First-principles data

1. self-trapped holes (a peroxide at charge +2) in amorphous InGaZnO4 of low density (5.53 g/cm³), on atoms within a few Å of an O site at the top of the valence band, originally bonded to Ga at 1.83 Å, Zn at 1.90 Å, Zn at 1.91 Å: HSE (remark: a learned potential made the glass; not checked against measurements, and a related check on crystals missed; one site in one model) transition level below conduction band (+2/0) 2.04 eV, transition level above valence band (+2/0) 0.63 eV